Simulation summary

With r2SCAN+U, we obtain for HoCdMnScO6 (space group P21) a formation energy of -2.86 eV per atom. Calculations on Mg4Ru2O9 (magnesium ruthenium oxide) (space group P-3c1) with r²SCAN yield a magnetic moment of 0.00 μB per atom. With r²SCAN, we obtain for corundum-type cobalt(III) oxide a formation energy of -1.32 eV per atom. With r²SCAN, we obtain for L10 CrPt a bulk modulus of 197 GPa. Calculations on CrBi3As (chromium bismuth arsenide) (space group C2/c) with r2SCAN+rVV10 (remark: the magnetic order is undecided) yield a largest atomic moment of 2.85 μB, a magnetisation of 0.00 T, a size of the spin polarisation at Fermi level of 27 % and a lead of parallel spins over the best other order of -119 meV per magnetic atom. With r2SCAN+rVV10, we obtain for Y2ZrGeSe6 (space group Cm) a density of 5.09 g/cm³, an energy above competing phases of 61 meV/atom, a cohesive energy of 5.05 eV/atom and a states at Fermi level of 0.07 per eV per atom. Calculations on Mn5CP2 (space group C2/m) with r2SCAN+rVV10 (remark: the magnetic order is undecided) yield a magnetic moment of 1.52 μB per atom. With r2SCAN+rVV10, we obtain for CdGeN2 (cadmium germanium nitride) (space group I-42d) a theoretical band gap of 1.23 eV.